r²SCAN+U run on NiCu₈Ca₇O₁₆ [Amm2, #38] finished: theoretical density = 4.90 g/cm³, energy relative to competing phases = 53 meV/atom
r2SCAN run on Sr4YCuFe3O11 [I4mm] finished: theoretical density = 5.39 g/cm³, energy relative to competing phases = 27 meV/atom, cohesive energy Ec = 5.47 eV/atom
r2SCAN run on Nb₆In₂P₃S₆ [P-62m, #189] finished: theoretical density = 5.39 g/cm³, energy relative to competing phases = 21 meV/atom, cohesive energy Ec = 5.29 eV/atom, total density of states (TDOS) at EF = 0.18 per eV per atom
LDA run on Sc₁₄K₄Se₂₁ [C2/m, #12] finished: theoretical density = 4.36 g/cm³, energy relative to competing phases = 33 meV/atom, total density of states (TDOS) at EF = 0.26 per eV per atom
r2SCAN run on Au₂PdBa₂ [Cmcm, #63] finished: theoretical density = 8.66 g/cm³, energy relative to competing phases = 14 meV/atom, cohesive energy Ec = 3.75 eV/atom, total density of states (TDOS) at EF = 0.32 per eV per atom
r²SCAN+rVV10 run on Cd₉Te₇Se₂ [Cmc2₁, #36] finished: theoretical density = 5.74 g/cm³, energy relative to competing phases = 7 meV/atom, cohesive energy Ec = 2.49 eV/atom
r²SCAN+rVV10 run on ZnCdHg₂Se₄ [I-4, #82] finished: theoretical density = 6.88 g/cm³, energy relative to competing phases = 19 meV/atom, cohesive energy Ec = 2.41 eV/atom
r²SCAN+rVV10 run on ReCuCl₄ [P6₃/mmc, #194] finished: theoretical density = 5.19 g/cm³, energy relative to competing phases = 64 meV/atom, cohesive energy Ec = 3.66 eV/atom